SrCaMg4In2Sn2 (Amm2) | DFT-PBEsol | theoretical bandgap energy 0.00 eV
Ta-Rh-Al compound TaRh2Al3 (P4/mmm) | optB86b-vdW | average DOS within approximately ±0.4 eV of the Fermi level 0.360 states/eV per atom
Hg1 Pb3 Se3 Te1 (R3m) | r2SCAN+SOC | electron effective mass 0.20 mₑ
t-ZrO2, (100)-plane biaxial strain: +1% | GW (G₀W₀@PBEsol) | theoretical Eg^dir 5.763 eV [measured: ZrO2 (tetragonal, P42/nmc): smallest direct gap 5.87 eV (film, nanostructure, 5 nm layers in Al2O3 nanolaminate, Al2O3 absorption subtracted, optical transmission and reflection)]